First-principles data

## Ru$_2$ZrHfSb$_2$ in #115
LDA (VWN) results
remark: doubtful: it includes the strain energy of another functional's geometry
mixing energy relative to HfRuSb and ZrRuSb in the F-43m structure: -0.382 meV atom⁻¹